Task: estimate the DFT-PBE result for Ga2Tl2SeTe3 (Fmm2, No. 42).
Answer: calculated band gap Eg 0.53 eV

Task: estimate the DFT-PBE result for ZnPbTe2 (R-3m, No. 166).
Answer: density 7.474 g/cm^3, avg. NN distance rNN 3.012 Å, a-axis lattice constant 4.327 Å, lattice constant c 21.70 Å and mean bond length between the Te site and its 6 nearest neighbours 3.092 Å

Q: What does DFT-PBEsol give for GeSi2 (I-4m2) (-1% uniaxial strain along [001])?
A: The volume per atom is 20.9 A^3/atom.

Task: estimate the Stillinger-Weber (force field) result for ordered ZnS0.75Se0.25 (P3m1, No. 156) (at 4.5 gigapascals) (remark: without LO-TO splitting).
Answer: ω_max(Γ) 486 1/cm

Q: What does DFT-PBEsol give for ordered MnS0.5Se0.5 (P-6m2, No. 187) (-1% [1-100] uniaxial strain) (remark: doubtful)?
A: The near-Fermi-level density of states (DOS, window half-width ≈ 0.2 eV) is 0.223 states/eV per atom.

Q: What does PET-OMat-S (machine-learned potential) give for WO3 (P4/nmm, No. 129) (remark: doubtful)?
A: The relative energy E_rel (reference: Pbca structure) is -0.290 meV atom⁻¹.

Task: estimate the MACE-MPA-0 (machine-learned potential) result for ordered Ta0.5Nb0.5C (P-6m2, No. 187).
Answer: Hill shear modulus 77.41 GPa, Hill Young's modulus EH 212.9 GPa, νH 0.375, longitudinal sound velocity vl (polycrystalline) 6.400 km s⁻¹, polycrystalline shear wave velocity 2.859 km s⁻¹ and Debye temperature from elastic constants 407.8 K

Q: What does AM05 give for TiFeLa2O6 (P4/mmm, No. 123)?
A: The calculated band gap Eg is 0.00 eV.

Task: estimate the DFT-PBEsol result for ordered InP0.75Sb0.25 (R3m, No. 160).
Answer: Hill shear modulus 24.17 GPa, Hill Young's modulus EH 63.68 GPa, elastic stiffness c11 92.82 GPa, elastic stiffness c12 46.38 GPa, elastic stiffness c13 33.92 GPa and elastic stiffness c33 108.8 GPa

Q: What does DFT-r2SCAN give for LuLaO3 (P21/m, No. 11)?
A: The formation energy per atom is -3.85 eV atom⁻¹.

Task: estimate the PET-MAD-S 1.6 (machine-learned potential) result for Hg6SeTe5 (Cm).
Answer: volume per atom 34.6 A^3/atom

Q: What does DFT-r2SCAN give for CrTiP (P-62m, No. 189) (at 10 gigapascals)?
A: The near-Fermi-level density of states (DOS, window half-width ≈ 0.2 eV) is 0.458 states/eV per atom.

Q: What does DFT-PBEsol give for AlIn3SbP3 (R3m)?
A: The calculated lowest direct band-gap energy E_dir is 0.347 eV.

Q: What does LAK give for BaPbRu2O6 (Imm2)?
A: The near-Fermi-level density of states (DOS, window half-width ≈ 0.2 eV) is 0.287 states/eV per atom, the spin polarization near the Fermi level is -83.74 % and the maximum atom-resolved spin moment is 1.420 μB.

Task: estimate the GFN1-xTB (tight binding) result for Sn7Si5 (P3m1, No. 156) (-2.4% [11-20] uniaxial strain).
Answer: strain energy per atom 2.329 meV atom⁻¹ and uniaxial normal stress (compression negative) -0.809 GPa

Task: estimate the PBE+D3(BJ) result for Sn5CdO6 (Cm, No. 8) (at 10 gigapascals).
Answer: volume per atom 14.6 A^3/atom

Q: What does PBE0 give for CdTe (+2.4% [110] uniaxial strain)?
A: The calculated band gap Eg is 1.88 eV.
As measured, unstrained CdTe (zinc blende, F-43m) has a band gap of 1.5 eV.

Task: estimate the PET-OMat-S (machine-learned potential) result for Ru7Nb4Ta3 (P4mm, No. 99) (+2.25% (001) biaxial strain).
Answer: volume per atom 16.4 A^3/atom

Q: What does MACE-MPA-0 (machine-learned potential) give for V2TiHfO8 (Cm, No. 8) (remark: without LO-TO splitting)?
A: The ω_max(Γ) is 833 1/cm.

Q: What does DFT-PBE give for TiSiO4 (F-43m, No. 216)?
A: The density is 1.834 g/cm^3 and the avg. NN distance rNN is 1.669 Å.

Q: What does DFT-PBE give for Ni2Co2RuSi10 (I4mm, No. 107) (at 12 gigapascals)?
A: The near-Fermi-level density of states (DOS, window half-width ≈ 0.4 eV) is 0.260 states/eV per atom.

Q: What does SevenNet-0 (machine-learned potential) give for Ni3Si5As (P3m1, No. 156)?
A: The volume per atom is 13.9 A^3/atom.

Task: estimate the DFT-PBEsol result for TiNbTa2N4 (P3m1, No. 156) (+0.5% (0001) biaxial strain).
Answer: a-axis lattice constant 2.956 Å, lattice constant c 21.66 Å, density 11.32 g/cm^3, avg. NN distance rNN 2.170 Å, d_min(Ti–first shell) 2.139 Å and longest Ti–neighbour distance in the first coordination sphere 2.159 Å

Q: What does PBE+SOC give for Ge6O (P-31m) (remark: doubtful: the k-mesh, or the interpolation on it, may be too coarse)?
A: The near-Fermi-level density of states (DOS, window half-width ≈ 0.2 eV) is 0.492 states/eV per atom.